First-principles data

Ni2CoAl3 (P3m1, No. 156)
functional: GGA-PBEsol
total magnetic moment per atom: 0.2 μB per atom

MoPt2Se5Te (Cm, No. 8)
functional: optB88-vdW
remark: doubtful: it includes the strain energy of another functional's geometry
E_form: -0.3 eV atom⁻¹

FeSnPb (Ima2), spins alternating (110) planes
functional: r²SCAN
mean atomic volume: 21 Å³ per atom

EuHCl (P4/nmm, No. 129), -0.5% uniaxial strain along [110]
functional: GGA-PBEsol
mean atomic volume: 17 Å³ per atom

CrCu2ZnN (P4/mmm)
functional: GGA-PBEsol
total magnetic moment per atom: 0.3 μB per atom

C22H32Te4 (P-1, No. 2)
functional: HSE06+D3(BJ)
conduction-band effective mass: 2.11 m_e

YMgAl4 (F-43m, No. 216)
functional: GGA-PBEsol
E_form: -0.3 eV atom⁻¹

KV2Br6 (P-31m, No. 162), no spin
functional: DFT-LDA
remark: doubtful: it includes the strain energy of another functional's geometry
energy relative to the solution obtained from ferromagnetic initial spins: 522.2 meV per V atom

Np2Rh2Sn (P4/mbm), +2% uniaxial strain along [001]
functional: GGA-PBEsol
total magnetic moment per atom: 1.3 μB per atom

Ti2GeAs3 (P-4m2, No. 115)
functional: SG4
D(E) averaged from about 0.2 eV below to about 0.2 eV above E_F: 0.342 states/eV per atom

MnGe (P2_13, No. 198), +2% biaxial strain in the (111) plane
functional: r²SCAN
remark: doubtful
total energy per atom referenced to zero strain: 5.823 meV per atom
average in-plane stress (σ_xx + σ_yy)/2 (tensile > 0): 2.835 GPa

U2Ni3Al (P6_3/mmc, No. 194), +2.4% uniaxial strain along [11-20]
functional: DFT-LDA
total magnetic moment per atom: 0.2 μB per atom

BaNi4InO7 (F-43m, No. 216), spins parallel
functional: HSE
total magnetic moment per atom: 0.7 μB per atom

RbBrI6 (R-3m, No. 166)
functional: GGA-PBEsol
calculated band-gap energy: 0.7 eV

Pb4Hf3RuO12 (P4/mmm, No. 123)
functional: PBEsol+DMFT
calculated band-gap energy: 0.0 eV

Tl4Se5Te (I4/m, No. 87), at 1.5 GPa
functional: HSE
D(E) averaged from about 0.2 eV below to about 0.2 eV above E_F: 0.397 states/eV per atom